Computed values

Within r²SCAN, Ni5Cu3Zn3 in P1 is found to have an enthalpy of formation of -0.1 eV atom⁻¹. Hf2Zr7 in P-62m was studied in r²SCAN, where its enthalpy of formation equals 0.0 eV atom⁻¹. Within r²SCAN, RhCuSe2 in P21/m, no. 11 is found to have an enthalpy of formation of -0.3 eV atom⁻¹. Within r²SCAN+U, Ta2CuO6 in Pmmm, no. 47 is found to have an enthalpy of formation of -2.7 eV atom⁻¹.